According to hybrid DFT (HSE06), a V_Si(H)_3 complex in the near-interface region of Si<sub>3</sub>N<sub>4</sub> on Si(001) (3.8 Å into the Si from interface 1) (remark: one site in one model; the defect moves or rebonds away from this site; includes a wider rearrangement of the stack; the carrier is trapped on other atoms nearby; not checked against measurements) has a binding energy (positive if bound) relative to 3 separate atoms of interstitial H 8.5 Å into the Si (Fermi level at mid-gap of Si) of 5.81 eV.